## a-SiO₂ with a surface Si-CH₃ concentration of 4.1 × 10¹⁴ cm⁻², etch step (*O)3Si(CH3) + HF(g) + H2O(g) → (*O)3SiF + CH4(g) + H2O(g) (HF replacing CH3, with H2O as the proton's relay), at the Si that starts bonded to O at 1.61, O at 1.64, O at 1.66 and C at 1.84 Å, whose 1.84 Å bond breaks, 1.45 nm² cell
r2SCAN+rVV10 results
remark: one patch of a glass that a learned potential made; one site of one small amorphous model
Si-F distance at the transition state (a bond that the reaction forms): 1.73 Å
O-H distance at the transition state (a bond that the reaction forms): 1.02 Å
C-H distance at the transition state (a bond that the reaction forms): 1.49 Å
fluorine–hydrogen separation in the transition state for the bond that breaks: 1.50 angstrom
oxygen–hydrogen separation in the transition state for the bond that breaks: 1.12 angstrom
silicon–carbon separation in the transition state for the bond that breaks: 2.11 angstrom

## a-InGaZnO₄ (cooling rate 3 K/ps), 24 In atoms, defect-free, quenched sample 4
HSE06 on r2SCAN geometries results
remark: such values missed their lab check, which had only other elements; a learned potential made the glass
average absolute nuclear quadrupole coupling constant C_Q of ¹¹⁵In across all sites: 226 MHz
site-averaged magnitude of the ¹¹⁵In NMR quadrupolar coupling C_Q (4 sites with 5 O in the first coordination shell): 263 MHz
site-averaged magnitude of the ¹¹⁵In NMR quadrupolar coupling C_Q (20 sites with 6 O in the first coordination shell): 218 MHz